We ran r2SCAN on the monoclinic Al2Ag2SSe3(100) surface (C2, #5) (5.4 Å film) and found that its EA is 4.72 eV.

When a neutral Pt-on-Nb antisite in NbPtPd4 (Cmmm) (36-atom cell) is calculated with HSE06 (remark: doubtful: the average over energy may be far from the value at the Fermi level itself, and can even change the other way), the near-Fermi-level density of states (DOS, window half-width ≈ 0.4 eV) is 0.458 states/eV per atom.

We ran HSE06 on the tetragonal ZnNiPtHf(100) surface (I-4m2, #119) (7.9 Å film) and found that its E_vac − EF is 4.30 eV.

We ran r2SCAN+SOC on HfZrCTe (P-3m1) and found that its near-Fermi-level density of states (DOS, window half-width ≈ 0.4 eV) is 0.247 states/eV per atom.

When the cubic IrYb(110) surface (Pm-3m, #221) (13.9 Å film) is calculated with N12 (remark: doubtful), the near-Fermi-level density of states (DOS, window half-width ≈ 0.2 eV) is 0.770 states/eV per atom.

We ran PBEsol on a (110) thin film of PdPtTe4 (about 12 Å thick (on the ordered crystal's own axes), with S for the outermost Te) and found that its mean NN distance is 2.568 Å, its thickness d from the bottommost to the topmost atom is 10.53 Å and its first-neighbor distance from a substitutional site to the film's host atoms is 2.275 Å.

We ran r2SCAN on orthorhombic Sn2CuAu2Ni (Immm, #71) and found that its near-Fermi-level density of states (DOS, window half-width ≈ 0.2 eV) is 0.409 states/eV per atom.

We ran PBEsol on monoclinic Zr6C5O (C2/m, #12) and found that its compression modulus is 234 GPa.